Hf7O56P16Ta (P1)
functional: r2SCAN
ΔHf: -2.84 eV atom⁻¹

uzonite (As4S5)
functional: r2SCAN+rVV10
ΔHf: -0.16 eV atom⁻¹

Ag5Pd3 (R-3m)
functional: r2SCAN
ΔHf: -0.07 eV atom⁻¹

FeLa2O5 (P21/c)
functional: HSE06
ΔHf: -2.76 eV atom⁻¹

SnTe4Tl2Zn (I-42m)
functional: HSE06
ΔHf: -0.39 eV atom⁻¹

Al7BiGd8O24 (P-1)
functional: r2SCAN
ΔHf: -3.35 eV atom⁻¹

In5MoRu6 (Cmmm)
functional: r2SCAN
ΔHf: -0.02 eV atom⁻¹

Ba2F10Zn3 (C2/m)
functional: r2SCAN
ΔHf: -3.25 eV atom⁻¹

La11BiGa20O48 (F222)
functional: HSE06
ΔHf: -2.53 eV atom⁻¹

CoCu3La4 (Pmm2)
functional: r2SCAN+rVV10
ΔHf: -0.07 eV atom⁻¹

Ta2NbSe2S4 (Cm)
functional: r2SCAN
ΔHf: -1.13 eV atom⁻¹

AlCuGeTe4 (I-4)
functional: r2SCAN+rVV10
ΔHf: -0.25 eV atom⁻¹

AsBa8Nb15O48 (Cm)
functional: r2SCANh
ΔHf: -3.03 eV atom⁻¹

Ba2Cl2HgO2 (C2/m)
functional: optB86b-vdW
ΔHf: -2.27 eV atom⁻¹

AgB2KPt6 (P6/mmm)
functional: r2SCAN
ΔHf: -0.30 eV atom⁻¹

PbTe4Y2 (P2/m)
functional: r2SCANh
ΔHf: -1.38 eV atom⁻¹

AgIn2Tb (Cmcm)
functional: r2SCAN
ΔHf: -0.45 eV atom⁻¹

CN7Zr8 (Fm-3m), non-spin-polarized
functional: r2SCAN
ΔHf: -1.84 eV atom⁻¹

rhombohedral Bi2Te3 (R-3m)
functional: rev-vdW-DF2
ΔHf: -0.22 eV atom⁻¹
experiment: formation enthalpy = -78.7 kJ/mol (hexagonal, 298 K)

AsNbTi (Pnma)
functional: r2SCAN
ΔHf: -0.81 eV atom⁻¹

Ag5Cd3 (Cmmm)
functional: r2SCAN+rVV10
ΔHf: -0.07 eV atom⁻¹

Ho2InRh3 (P-3m1)
functional: r2SCAN
ΔHf: -0.89 eV atom⁻¹

spinel MnS4Sc2
functional: r2SCAN
ΔHf: -1.90 eV atom⁻¹

Dy4O14SnZr3 (R-3m)
functional: r2SCAN
ΔHf: -3.56 eV atom⁻¹